AgI4V [C2] | DFT (PBEsol) | E_f -0.47 eV atom⁻¹
GaNbO4 (gallium niobate) [P1], P1 ordering, 59% unlike pairs | DFT (PBEsol) (remark: doubtful: it relaxed to a cell whose proportions differ from the given one's by over 8%) | E_f -2.36 eV atom⁻¹
Ba6O15Pt5 [R32] | DFT (r2SCAN) | E_f -1.79 eV atom⁻¹
AlRuS6Sr2 [Fm-3m] | DFT-LDA (remark: doubtful: it includes the strain energy of another functional's geometry) | E_f -1.07 eV atom⁻¹
F6Hg2Mg [P-31m] | DFT (PBEsol) | E_f -2.06 eV atom⁻¹
CaCl6Si [Fm-3m] | PBEsol+D3 (remark: doubtful: it includes the strain energy of another functional's geometry) | E_f -1.50 eV atom⁻¹
NSn3V [C2/m] | vdW-DF2 (remark: doubtful: it includes the strain energy of another functional's geometry) | E_f 0.10 eV atom⁻¹
I6K2Sn [P4/mnc] | r²SCAN+D3(BJ) (remark: doubtful: it includes the strain energy of another functional's geometry) | E_f -1.23 eV atom⁻¹
CoGe4 [P3121] | WC (remark: doubtful: it includes the strain energy of another functional's geometry) | E_f -0.11 eV atom⁻¹
Ba3CaRu2S9 [P-3m1] | hybrid DFT (HSE06) (remark: doubtful: it includes the strain energy of another functional's geometry) | E_f -1.06 eV atom⁻¹
Rh4AgCu [Amm2] | DFT (r2SCAN) | E_f 0.22 eV atom⁻¹
Br3CdNa [R-3] | DFT-LDA | E_f -1.38 eV atom⁻¹
As3Ga6InSb4 [R3m] | PET-OMat-S (machine-learned potential) | E_f -0.17 eV atom⁻¹
As4S3 [R-3m] | r²SCAN+rVV10 | E_f -0.09 eV atom⁻¹
La4P2SeV [P2/m] | MACE-MPA-0 (machine-learned potential) (remark: not the ground state) | E_f -0.99 eV atom⁻¹
Na6CdS4 [P63mc] | DFT (PBEsol) | E_f -1.00 eV atom⁻¹
Co3NiPtRu5 [P4mm] | DFT-LDA (remark: doubtful: it includes the strain energy of another functional's geometry) | E_f 0.14 eV atom⁻¹
CuMnRbTe2 [I-4m2] | DFT-LDA (remark: doubtful: it includes the strain energy of another functional's geometry) | E_f -0.27 eV atom⁻¹
C12H8N4O2 [C2/m] | HSE06+D3(BJ) | E_f -0.01 eV atom⁻¹
FeVO4 (ferric vanadate) [C2/m] | DFT (r2SCAN) (remark: not the ground state) | E_f -2.11 eV atom⁻¹; vs measured: FeVO4 (P-1): formation enthalpy = -277.72 kcal/mol (298 K)
Ag2LiPd4 [Immm] | SevenNet-0 (machine-learned potential) | E_f -0.16 eV atom⁻¹
Nb2CoRu3 [Cmmm] | mBEEF (remark: doubtful: it includes the strain energy of another functional's geometry) | E_f -0.20 eV atom⁻¹
RuAl2 [Fm-3m] | DFT-LDA | E_f -0.30 eV atom⁻¹
Cd3S2Te [Cm], P1 configuration | DFT (PBEsol) (remark: doubtful: it relaxed to a cell whose proportions differ from the given one's by over 8%) | E_f -0.51 eV atom⁻¹